First-principles data

compound, symmetry, system, theory, remark, result
Y6AlTe2, P-62m, "(10-10) surface, 7.1 Å film", DFT-r2SCAN, -, N(E) within ~0.2 eV of EF 1.097 states/eV per atom
Hf2CuGe, P2_1/m, -, HSEsol, -, N(E) within ~0.2 eV of EF 0.580 states/eV per atom
NaZrS2 (11-20) surface, R-3m, film thickness 3.6 Å, r²SCAN+SOC, -, N(E) within ~0.2 eV of EF 0.903 states/eV per atom
Ni4Au2Sn7 (100) surface, C2/m, film thickness 13.2 Å, r²SCAN+rVV10, -, N(E) within ~0.2 eV of EF 0.437 states/eV per atom
CaAu2GaAl (100) surface, I-4m2, film thickness 8.3 Å, r²SCAN+SOC, -, N(E) within ~0.2 eV of EF 0.549 states/eV per atom
Pd3AuSn2Sb6 (0001) surface, R-3, film thickness 3.8 Å, DFT-HSE06, -, N(E) within ~0.2 eV of EF 0.260 states/eV per atom
ZrTi2Mn, P4/mmm, -, DFT-HSE06, -, N(E) within ~0.2 eV of EF 0.758 states/eV per atom; average vF 3.145 10⁵ m/s
LaPd4Sn2 (001) surface, P4_2/mnm, film thickness 10.6 Å, r²SCAN+SOC, -, N(E) within ~0.2 eV of EF 0.745 states/eV per atom
PdAgSn2, -, "thin (11-20)-oriented layer, ≈10 Å thick, Sn → Sb substitution at the outermost Sn sites", DFT-HSE06, -, N(E) within ~0.2 eV of EF 0.279 states/eV per atom
BaAgZn2 (11-20) surface, R-3m, film thickness 4.5 Å, r²SCAN+SOC, -, N(E) within ~0.2 eV of EF 0.683 states/eV per atom
ScZnIn2, Cmcm, -, DFT-r2SCAN, -, N(E) within ~0.2 eV of EF 0.332 states/eV per atom
MgZrPd2 (110) surface, Fm-3m, film thickness 6.9 Å, DFT-PBEsol, doubtful, N(E) within ~0.2 eV of EF 0.750 states/eV per atom
TaIr, P4/mmm, -, mBEEF, -, N(E) within ~0.2 eV of EF 0.711 states/eV per atom; average vF 6.510 10⁵ m/s
Rh4Pd, Immm, -, DFT-HSE06, -, N(E) within ~0.2 eV of EF 1.029 states/eV per atom
TiNiGe2 (100) surface, P4/nmm, film thickness 5.5 Å, DFT-r2SCAN, -, N(E) within ~0.2 eV of EF 0.696 states/eV per atom
TiRhSi, -, "(100) film, about 12 Å thick, with Nb for the outermost Ti", DFT-PBEsol, -, N(E) within ~0.2 eV of EF 0.756 states/eV per atom; spin polarisation in the vicinity of the Fermi level 4.89 %; maximum site-projected spin moment 0.261 μ_B
Pd8Cu3 (100) surface, C2/m, film thickness 8.3 Å, DFT-HSE06, -, N(E) within ~0.2 eV of EF 0.637 states/eV per atom
Ti3MoIr (001) surface, Cmcm, film thickness 8.8 Å, r²SCAN+SOC, -, N(E) within ~0.2 eV of EF 0.837 states/eV per atom
Ca3Ag2Zn (100) surface, Cmmm, film thickness 7.7 Å, rev-vdW-DF2, -, N(E) within ~0.2 eV of EF 0.898 states/eV per atom
Tb2BiO2, I4/mmm, -, DFT-HSE06, -, N(E) within ~0.2 eV of EF 0.108 states/eV per atom; spin polarisation in the vicinity of the Fermi level -1.51 %; maximum site-projected spin moment 5.898 μ_B
Mg2InN, R-3m, "(11-20) surface, 4.8 Å film", optB88-vdW, -, N(E) within ~0.2 eV of EF 0.328 states/eV per atom
Co3Pd, -, "thin (0001)-oriented layer, ≈8 Å thick, Pd → W substitution at the outermost Pd sites", DFT-HSE06, -, N(E) within ~0.2 eV of EF 0.297 states/eV per atom; spin polarisation in the vicinity of the Fermi level -10.10 %; maximum site-projected spin moment 2.083 μ_B
Ti3Mo5, C2/m, "(010) surface, 9.0 Å film", DFT-PBEsol, -, N(E) within ~0.2 eV of EF 1.084 states/eV per atom
RuRh2Pt6, C2/m, -, DFT-r2SCAN, -, N(E) within ~0.2 eV of EF 1.527 states/eV per atom